First-principles data

According to DFT-r2SCAN, Cd4Ni (Im-3m) has a magnetic moment of 0.00 μB per atom.
According to DFT-r2SCAN, Nb2Zr (P-3m1) has a magnetic moment of 0.00 μB per atom.
According to r2SCAN+D4, GaH2Br5 (P1) has a magnetic moment of 0.00 μB per atom.
At the DFT-r2SCAN level, lithium aluminum tetrafluoride (Cccm) shows a magnetic moment of 0.00 μB per atom.
At the DFT-r2SCAN level, WNbCsO6 (Cc) shows a magnetic moment of 0.00 μB per atom.
According to rev-vdW-DF2, BiPb2O2 (C2/m) has a magnetic moment of 0.00 μB per atom.
At the r2SCAN+rVV10 level, CuNaTe (P6_3/mmc) shows a magnetic moment of 0.00 μB per atom.
According to DFT-r2SCAN, TlAsS3 (P2_1/c) has a magnetic moment of 0.00 μB per atom.
At the DFT-r2SCAN level, vanadium antimonate (Pmn2_1) shows a magnetic moment of 0.00 μB per atom.
At the r2SCAN+rVV10 level, RbCrSnS4 (Pm) shows a magnetic moment of 0.00 μB per atom.
According to DFT-r2SCAN, ReLu2O4F5 (C2/c) has a magnetic moment of 0.00 μB per atom.
At the DFT-r2SCAN level, TiHfH3 (R3m) shows a magnetic moment of 0.00 μB per atom.
According to r2SCAN+rVV10, NaAc2Cu3O6 (C2/m) has a magnetic moment of 0.00 μB per atom.
At the DFT-HSE06 level, InAgRb2F6 (Fm-3m) shows a magnetic moment of 0.00 μB per atom.
According to r2SCAN+rVV10, HfTl4Se4 (P-43m) has a magnetic moment of 0.00 μB per atom.
At the r2SCAN+rVV10 level, HfIn2Br6 (P-3) shows a magnetic moment of 0.00 μB per atom.
At the r2SCAN+rVV10 level, potassium trichloride (Pa-3) shows a magnetic moment of 0.00 μB per atom.
According to DFT-r2SCAN, Ba2FeIO6 (Fm-3m) (remark: the magnetic order is undecided) has a magnetic moment of 0.00 μB per atom.
According to DFT-r2SCAN, Nb5B8Cl2 (R-3m) has a magnetic moment of 0.00 μB per atom.
At the DFT-r2SCAN level, ilmenite-type ZnSnO3 (R-3) shows a magnetic moment of 0.00 μB per atom.
At the DFT-r2SCAN level, GaPd2Mg (Fm-3m) shows a magnetic moment of 0.00 μB per atom.
At the DFT-r2SCAN level, Ca2LaGeN (P4/mmm) shows a magnetic moment of 0.00 μB per atom.
According to PBE+D3, nitronium hexafluorobromate (Cm) has a magnetic moment of 0.00 μB per atom.
At the DFT (LDA) level, Ga8CoNb2 (P4/mmm) shows a magnetic moment of 0.00 μB per atom.